Computed values

| compound | space group | system | functional | remark | result |
|---|---|---|---|---|---|
| free-standing (0001) film of 6 cation layers cut from layered hexagonal (P63/mmc) ZnO | - | indices in the a, b, c = 3.4, 3.4, 4.4 Å setting, adsorbate-free | r2SCAN+rVV10 | the same calculation in HSE06 missed its lab check; the k-mesh can miss a band edge | mean bulk-based ionization potential (IP) of the top and bottom surfaces 5.69 eV |
| gaseous MoCl | - | name: molybdenum monochloride | ωB97M-V without VV10//ωB97X-D3(BJ) | not checked against measurements | mean static electronic polarisability 10.2 Å3 |
| surface decomposition of SiCl₂N(CH₃)₂* to SiClN(CH₃)₂* + Cl* on the Si termination of TiSi₂(111) in the C54 phase | - | - | harmonic transition-state theory on RPBE//rev-vdW-DF2 | - | log10 kf(200 °C) in s⁻¹ 5.4; log10 kf(300 °C) in s⁻¹ 6.6; log10 kf(400 °C) in s⁻¹ 7.5; log10 kb (s⁻¹ per site, unit coverages) at 300 °C 8.7 |
| hexagonal La2O3 | P-3m1 | Rh on La's site | DD-RSH-CAM | less sure for a partly filled d or f shell; r2SCAN misplaces the host's 4f levels; an unsure finite-size correction; the carriers may be the host's own; a charge may not be stable; the host's gap may be too wide | transition level (6+/5+) above Ev 1.11 eV; transition level (6+/5+) below Ec 5.18 eV |
| amorphous InGaZnO4 of low density (5.53 g/cm³) | - | Ga atom (bonded to 4 O; 3.93 Å from the defect) at an O vacancy holding one H (charge -1; as H on metal; the missing O was bonded to 1 In, 1 Ga and 2 Zn; nearest metals Zn at 1.9 Å, Ga at 1.9 Å, In at 2.3 Å, Zn at 2.4 Å and Ga at 3.5 Å) | DFT-r2SCAN | not checked against measurements; a learned potential made the glass; it may ionize in a larger cell; metals trap two of the electrons, and in HSE06 such forms are almost never as stable as charge +1; without the cell's charged background, about 0.2 eV higher per unit of positive charge; with the core hole its sign may differ | ΔEB(Ga 1s, initial state) with respect to the pristine-film Ga average 0.02 eV; initial-state Ga 1s core-level binding energy shift relative to the same atom in the defect-free structure -0.11 eV |
| the reaction CH3CH2C* → CH3CHC* + H* on Al-terminated Al3Ta(110) | - | - | RPBE//rev-vdW-DF2 | not checked against measurements | energy of reaction with all species adsorbed separately 0.49 eV |
| wurtzite GaN | P63mc | B on Ga's site, net spin 1 μB at charge +1 and 0 μB at charge 0 | DD-r2SCAN | - | ΔQ in the one-dimensional configuration coordinate diagram (+1/0) 3.99 amu^½ Å; maximum atomic displacement between charge states +1 and 0 0.56 Å |
| pristine (110) facet of W | - | ordered monolayer of the phosphonic acid C4H11O3P (R-PO(OH)2 → RPO3* + H2, R = butyl) | rev-vdW-DF2 | not checked against measurements; a small difference, which magnifies errors | differential reaction energy per molecule from 3.54 to 4.04 molecules/nm² (negative = favorable) -3.8 eV; differential reaction energy per molecule from 4.04 to 4.72 molecules/nm² (negative = favorable) -3.8 eV |
| hydrogen-terminated silicon (110) with one hydrogen atom on every surface atom | - | band of the bend of SiH bonded to three Si (4 modes per cell) at the reacting site after the step Si-H* + SiMe3(NMe2) → Si-SiMe3* + HNMe2, cell covering 1.3 square nanometres | r2SCAN+rVV10 | the product may have lower forms | intensity-weighted mean harmonic frequency 628 1/cm; harmonic wavenumber after deuteration (H → D) 470 1/cm |
| Cl at the Σ9 symmetric tilt GB in fcc Ir with boundary plane (221) and tilt axis [11̄0] | - | dopant on Ir site, 1.13 dopant atoms/nm² | DFT-r2SCAN | - | shortest Cl–Ir interatomic distance 2.37 Å; Bader charge of the Cl solute -0.34 e; grain boundary expansion relative to the clean boundary, measured along the boundary normal 0.02 Å |
| Nb1 P1 Rh1 | Pnma | geometry optimized at the r²SCAN level, axis convention b < a < c | DFT-HSE06 | - | Fermi velocity averaged over the Fermi surface 3.89 ×10⁵ m/s |
| neutral Ne atom interacting with a neutral Pb atom in vacuum | - | spin-polarized (unrestricted), lowest state found | scalar-relativistic r2SCAN | - | Nα − Nβ at R = 0.6 Å 0.00; Nα − Nβ at R = 0.7 Å 0.00; Nα − Nβ at R = 0.8 Å 0.00; Nα − Nβ at R = 0.9 Å 2; Nα − Nβ at R = 1 Å 2; Nα − Nβ at R = 1.1 Å 2 |
| amorphous ZrO2 | - | one N2 molecule | transition-state theory on r2SCAN+rVV10 | not checked against measurements; a learned potential made the glass; for the intact gas, which may also react with the glass; uncertain by an order of magnitude or more; a real film may be far more permeable; in some cells one of the path's saddles is unconfirmed, so the barrier may be too low, or a lower path may be missing | median log10 gas permeability over 5 cells (mol·m⁻¹·s⁻¹·Pa⁻¹, dilute limit, 25 °C) -98.2; median log10 gas permeability over 5 cells (mol·m⁻¹·s⁻¹·Pa⁻¹, dilute limit, 200 °C) -67.8; median log10 gas permeability over 5 cells (mol·m⁻¹·s⁻¹·Pa⁻¹, dilute limit, 400 °C) -52.3 |
| Rh ad-cluster of 5 atoms on Ru(0001) | - | without surface reaction | RPBE | the same calculation in r2SCAN+rVV10 missed its lab check | energy of the heaped or upright form less the flat-lying form 1.28 eV |
| the aqueous cleavage of the Si-O bond of Si(OH)3-OB(OH)3⁻ (a cluster model of borosilicate glass) by acid hydrolysis with H3O⁺ | - | 3 further explicit waters, etchant at 1 mol/L, associative path | ωB97M-V/C-PCM//B3LYP-D4 | this method missed its lab check; the change with temperature is unreliable | log₁₀(k_TST/s⁻¹) per bond (80 °C, [etchant] = 1 M) 2.7; log₁₀(k_TST/s⁻¹) per bond (160 °C, [etchant] = 1 M) 4.4 |
| TiO₂ (rutile phase, 8-f.u. supercell, 1 Ti replaced with Zr) | - | (110) film coherently strained to RuO₂, space group P1, ideal rutile axes with a ≤ b | r2SCAN+rVV10 | not checked against measurements; functionals give different space groups; for one orientation of the dopants | lattice parameter a 4.523 Å; cell length b 4.523 Å; unit cell parameter c 3.106 Å; V per formula unit 31.77 Å3; max. cell-angle deviation from 90° 0.8 ° |